Calculated properties

| compound | symmetry | functional | density [g/cm³] | energy above competing phases [meV/atom] |
|---|---|---|---|---|
| Ruddlesden–Popper Na2Gd2Ti3O10 | - | r2SCAN+U | 5.38 | 79 |
| Cu2Nb2O7 | C2/c | r2SCAN+U | 4.69 | 85 |